Computed values

- Al$_2$GaN$_3$ in #8, neutral aluminum vacancy defect (Vac$_{\mathrm{Al}}$) (site 4 of 4), 36-atom supercell, elemental reference states: DFT (PBEsol) formation energy 9.53 eV
- AlBaBO$_3$F$_2$ in #190, neutral barium vacancy defect (Vac$_{\mathrm{Ba}}$), 48-atom supercell, elemental reference states: DFT (PBEsol) formation energy 11.66 eV
- WTaS$_2$Se$_2$ in #156, neutral tantalum vacancy defect (Vac$_{\mathrm{Ta}}$), 24-atom supercell, elemental reference states: PBE+D3(BJ) formation energy 4.39 eV
- Mg$_2$GeSiN$_4$ in #82, neutral silicon vacancy defect (Vac$_{\mathrm{Si}}$), 40-atom supercell, elemental reference states: revTPSS (remark: doubtful: it includes the strain energy of another functional's geometry) formation energy 11.43 eV
- AlSb, neutral antimony vacancy defect (Vac$_{\mathrm{Sb}}$), supercell of 32 atoms, under antimony-rich conditions: DFT (PBE) formation energy 3.73 eV
- Mg3ZnSe4 in R-3m, neutral Mg-on-Zn antisite, 32-atom cell, from the pure elements: DFT (PBEsol) formation energy -1.78 eV
- Ga2AlSb3 in P3m1, neutral Sb vacancy (next to 3 Al and 1 Ga), 24-atom cell, from the pure elements: DFT (r2SCAN) formation energy 3.56 eV
- SnSi$_5$Ge$_6$ in #156, neutral germanium vacancy defect (Vac$_{\mathrm{Ge}}$) (site 5 of 6), 48-atom supercell, elemental reference states: r2SCAN+rVV10 (remark: doubtful: it includes the strain energy of another functional's geometry) formation energy 1.02 eV
- HgCdSeTe in #156, neutral interstitial fluorine atom (F$_{\mathrm{i}}$), 36-atom supercell, elemental reference states: DFT (PBE) formation energy -1.68 eV
- GaAl3O6 in R3, neutral Li interstitial, 40-atom cell, from the pure elements: DFT (PBEsol) formation energy 2.19 eV
- PtZrSi$_2$ in #26, neutral silicon vacancy defect (Vac$_{\mathrm{Si}}$) (next to 2 Pt, 4 Si and 4 Zr), 32-atom supercell, elemental reference states: DFT (PBE) (remark: doubtful: it includes the strain energy of another functional's geometry) formation energy 1.95 eV
- Al$_2$Ga$_3$P$_2$As$_3$ in #160, neutral interstitial hydrogen atom (H$_{\mathrm{i}}$), 30-atom supercell, elemental reference states: SevenNet-0 (machine-learned potential) formation energy 0.74 eV
- ordered In$_{0.75}$Ga$_{0.25}$N in #160, neutral nitrogen vacancy defect (Vac$_{\mathrm{N}}$) (site 1 of 4), 32-atom supercell, elemental reference states: DFT (PBEsol) formation energy 1.33 eV
- CdHgTe2 in P1, neutral Cu interstitial, 24-atom cell, from the pure elements: TPSS (remark: doubtful: it includes the strain energy of another functional's geometry) formation energy 0.91 eV
- HfSi$_5$N$_8$ in #82, neutral silicon vacancy defect (Vac$_{\mathrm{Si}}$) (site 2 of 2), 28-atom supercell, elemental reference states: TPSS (remark: doubtful: it includes the strain energy of another functional's geometry) formation energy 7.83 eV
- Ti$_2$CN in #59, neutral titanium vacancy defect (Vac$_{\mathrm{Ti}}$) (next to 2 C and 4 N), 32-atom supercell, elemental reference states: PET-OMAD-S (machine-learned potential) formation energy 5.94 eV